Calculated properties

Within HSE06 on r2SCAN geometries, an In atom (neighbours O at 2.04, 2.05, 2.06 and 2.11 Å; nearest metal Zn at 3.11 Å; 4.25 Å from the defect) at an O vacancy (charge +1; the missing O was bonded to 2 In and 1 Ga; nearest metals Ga at 1.3 Å, In at 2.3 Å, In at 3.0 Å, Zn at 3.1 Å and Zn at 3.6 Å) in InGaZnO4 quenched into the amorphous state at 270 K ps⁻¹ (remark: not checked against measurements; a learned potential made the glass; it may ionize in a larger cell; this method's Ga and In couplings were 30 to 70% too small in two measured radicals; the isotropic part lacks core polarization; this form is never the stable one in HSE06) is found to have an isotropic hyperfine interaction with the indium-115 nucleus of 158 MHz, a ¹¹⁵In hyperfine coupling tensor principal component (smallest in magnitude) of 156 MHz, a ¹¹⁵In hyperfine coupling tensor principal component (intermediate in magnitude) of 157 MHz and a ¹¹⁵In hyperfine interaction along the principal axis of strongest coupling of 163 MHz.